Simulation summary

## Ti at the coincidence interface of Cu(111) with Ta-terminated trigonal Ta2N(0001), most stable site, one solute atom per 0.72 nm², matched at 13:9 surface cells, rotated by 13.9°, Ta2N strained by -1.2% and -1.2%
DFT (r2SCAN) results
remark: an idealized interface, with no sites tried inside the Ta2N
r<sub>min</sub>(Ti–Cu) measured from the solute: 2.49 Å
r<sub>min</sub>(Ti–Ta) measured from the solute: 2.66 Å
Bader partial charge of the Ti impurity atom: 1.26 e
Hirshfeld magnetic moment of the Ti solute: 0.00 μB
V<sub>Vor</sub>(Ti solute): 13.3 Å^3